Simulation summary

| compound | symmetry | case | method | remark | result |
|---|---|---|---|---|---|
| CaSc2Ir3 | P4/mmm | - | HSE12s | - | density of states within about 0.2 eV of the Fermi level 0.381 states/eV per atom |
| ZnSiBi2 | I-42d, tetragonal | - | r2SCAN meta-GGA | - | lowest optical phonon at the zone centre (negative if imaginary) 35.64 cm⁻¹ |
| ScTiB4 | P6/mmm | 1 + 1 superlattice | r2SCAN+D3(BJ)-ATM | - | resistivity times mean free path, ρλ (along c) 12.25 10⁻¹⁶ Ω m² |
| arsenic (As) | C2/m, monoclinic | - | rVV10 | - | density of states within about 0.4 eV of the Fermi level 0.129 states/eV per atom; highest zone-centre vibration of the computed cell 247.5 cm⁻¹ |
| CoNi5Al2 | I4/mmm, tetragonal | - | optB88-vdW | doubtful: it includes the strain energy of another functional's geometry | formation energy -0.4 eV/atom |
| Na3Ag3Sb2 | R-3m | - | r2SCAN0 | - | calculated smallest direct gap 1.917 eV |
| MgRuPdIn | F-43m, cubic | - | AM05 | - | calculated band gap 0.0 eV |
| Ga3AlAs2Sb2 | R3m | +2% uniaxial strain along [1-100], other dimensions held | Hartree-Fock | - | energy relative to the unstrained cell 4.431 meV/atom; uniaxial stress, positive in tension 2.647 GPa |